Computed values

Within r2SCAN, the Ga_{Al}-S_{N} associate in wurtzite AlN is found to have a lowest energy found at a separation of 3.08 Å relative to the nearest-neighbor pair (charge state +1) of 0.12 eV, a lowest energy found at a separation of 3.64 Å relative to the nearest-neighbor pair (charge state +1) of 0.14 eV and a lowest energy found at a separation of 4.37 Å relative to the nearest-neighbor pair (charge state +1) of 0.15 eV.
A Br_{Se} center in CuBSe2 (space group #33) (4a (0.06, 0.6, 0.66)) was studied in r2SCAN with HSE06 band edges, where its ZPL energy for hole capture by the 0 charge state equals 1.36 eV, its Franck–Condon relaxation energy on hole trapping by the 0 charge state equals 0.15 eV, its mean phonon energy Eph for capture of a hole by the 0 charge state equals 39 meV, its Huang–Rhys factor S (lower bound, hole capture, q = 0) equals 3.8, its classical barrier for nonradiative hole capture in charge state 0 equals 2.49 eV and its PL peak position for radiative hole capture by the 0 charge state equals 1.21 eV.